DFT results

## RuSi (Pm-3m), Cr migration by the vacancy mechanism, on Si's site, paired with a vacancy of Si, rich limits set by the pure elements or spontaneous vacancies, ignoring other compounds
RPBE on r2SCAN geometries results
remark: the same calculation in r2SCAN missed its lab check; diffusion in real samples may be far faster
activation energy of diffusion with equilibrium vacancies, Ru-rich: 3.48 eV
activation energy of diffusion with equilibrium vacancies, Si-rich: 3.95 eV